DFT results

Ta2IrB2 [P4/mbm, #127] by DFT (r2SCAN) → bulk modulus 314 GPa